Sr on Zr's site in monoclinic ZrO2 (P21/c) (charge -1, spin 1/2, about C1 symmetry, nucleus: Zr with 7 O at 2.05 to 2.26 Å, 6.83 Å from the atom with the most spin) was studied in DD-PBE0 on HSE06 geometries (remark: this charge is never the stable one), where its CQ(⁹¹Zr) equals -22.1 MHz and its net unpaired spin inside the atomic Voronoi polyhedron equals 0.000 electrons. Ag at the Hf position (Ag_Hf) in ordered Hf0.5Zr0.5O2 (No. 7) (polar orthorhombic phase, Hf and Zr in alternate (001) planes, charge +1, spin 1, about C1 symmetry, nucleus: Zr with 7 O at 2.02 to 2.26 Å, 4.37 Å from the atom with the most spin) was studied in HSE06 (remark: not checked against measurements; a lower, rearranged state exists), where its CQ(⁹¹Zr) equals -36.5 MHz and its asymmetry parameter of the electric-field-gradient (EFG) tensor equals 0.58.